First-principles data

| Formula | Method | Remark | Resistance–area product (RA) [fΩ m²] | 1 − T̄ for electrons incident from the (1 -5 5) grain (T̄ = mean transmission probability) [%] | 1 − T̄ for electrons incident from the (-7 -1 1) grain (T̄ = mean transmission probability) [%] | Area-normalised Landauer conductance, G/A [×10¹⁵ S/m²] |
|---|---|---|---|---|---|---|
| the asymmetric 61.9° grain boundary (1 -5 5)/(-7 -1 1) (Σ17) in bcc Ta | PBEsol + spin-orbit coupling + Landauer transport | the same calculation in r2SCAN missed its lab check; may depend on the cell's size; may not be converged | 0.725 | 55.6 | 56.9 | 0.7758 |